Computed values

double perovskite NaLa$_{2}$TaO$_{6}$ | r2SCAN, at 300 K with vibrations | equilibrium volume at 300 K (r2SCAN + phonons): 14.06 Å³/atom
stannite-type Cu$_{2}$CdSiTe$_{4}$ | Boltzmann equation in the hybrid HSE06 | coherence fraction κ$_{C}$/κ$_{L}$ at 300 K (HSE06, BTE): 1.66 % | max-to-min anisotropy ratio of the phonon thermal conductivity at 300 K from HSE06 BTE calculations: 1.30 | lowest directional lattice thermal conductivity at 300 K from the Boltzmann transport equation with HSE06: 3.83 W/m-K | average phonon broadening relative to mode frequency at 300 K from the BTE with the HSE06 hybrid functional: 1.49 % | HSE06 lattice thermal conductivity κ$_{lat}$ at 300 K, averaged over x, y and z: 4.6 W/m-K
LaSiTe$_{3}$(10-2) surface (P2$_{1}$/c, #14) | DFT (r2SCAN) | specific surface energy: 0.31 J/m^2
NdNiPt$_{2}$Si(110) surface (P4mm, #99), no spin | DFT (r2SCAN) | specific surface energy: 1.59 J/m^2
LaRu2Ge2 (I4/mmm) | r2SCAN+rVV10 | largest principal value of the plasma frequency tensor: 5.39 eV | plasma frequency spread Δω$_{p}$ (max − min): 2.21 eV
Y$_{4}$Si$_{3}$Se (I4/mmm, #139) | DFT (r2SCAN) | degree of current spin polarization (negative when minority-spin dominated): 0.00 % | minimum plasma frequency over all directions: 3.47 eV | largest principal value of the plasma frequency tensor: 3.92 eV | resistivity–mean free path product: 17.1 10⁻¹⁶ Ω m² | ρ × λ (best axis): 16.3 10⁻¹⁶ Ω m² | resistivity times electron mean free path along the axis where the product is largest: 19.0 10⁻¹⁶ Ω m²
La3Co2Sn7 (Cmmm) | Meep, on r2SCAN | extinction ratio of the wire grid at 193 nm: 14.8 dB | transmission of the wire grid at 193 nm: 30 %
Y3U2Ru4 (I4/mmm) | DFT (r2SCAN) | maximum atomic magnetic moment μ$_{max}$: 1.16 μ_B | magnetic polarization J: 0.14 T | magnitude of the spin polarization at the Fermi level: 45 % | energy of the lowest non-ferromagnetic order relative to the ferromagnetic state: 7 meV per magnetic atom
Sc$_{2}$Hf$_{3}$N$_{4}$ (P-3m1, #164) | Ziman's formula (on r2SCAN's electron-phonon coupling, with PBEsol's spin-orbit correction) | relative increase in electron-phonon resistivity with temperature at 300 K in r²SCAN (spin-orbit correction included, if any): 0.417 % per K
BiGaS$_{3}$ (P2$_{1}$/m, #11) | strained cells' stresses (r2SCAN+rVV10) | longitudinal modulus used as AMSET input: 41 GPa
Sc$_{2}$Ni$_{3}$ (I4/mmm, #139) | DFT (r2SCAN) | mean atomic volume: 14.5 Å³/atom
CsPd2Sb (P4/nmm) | DFT (r2SCAN) | formation energy from the elements: -0.29 eV/atom